Computed values

HSE06 hybrid DFT run on wolframite InTaO4 (P2/c), Si substituting for O (next to 1 In and 2 Ta), 1 in 16 finished: substitutional energy = 7.83 eV
DFT-LDA run on Ca3AsClBr2 (P4/mmm), Se substituting for As, 1 in 4 finished: substitutional energy = -0.45 eV
optB86b-vdW run on β-MgMoO4 (C2/m), Na substituting for Mg (site 1 of 2), 1 in 8 (remark: doubtful: it includes the strain energy of another functional's geometry) finished: substitutional energy = 4.41 eV
optPBE-vdW run on Hf5Te4 (No. 87), chlorine atom occupying a tellurium lattice site (Cl_Te), 1 of 12 replaced finished: substitutional energy = 0.30 eV